1. Ga2O3 with an amorphous structure, Ga atom (bonded to 4 O; 2.25 Å from the defect) at interstitial H (charge -1; as a hydroxyl; nearest metals Ga at 2.3 Å, Ga at 2.5 Å, Ga at 2.7 Å, Ga at 2.8 Å and Ga at 3.0 Å): HSE06 on r2SCAN geometries (remark: such values missed their lab check; a learned potential made the glass; metals trap two of the electrons; includes a lasting rearrangement of the glass) ⁷¹Ga quadrupolar coupling constant C_Q -25.4 MHz
2. amorphous GaZnO_x (Ga/Zn = 2/1), Ga atom (bonded to 4 O at 1.79 to 1.86 Å), defect-free, melt-quenched sample 8: r2SCAN with semicore states (remark: such values missed their lab check; a learned potential made the glass) ⁷¹Ga quadrupolar coupling constant C_Q 16.7 MHz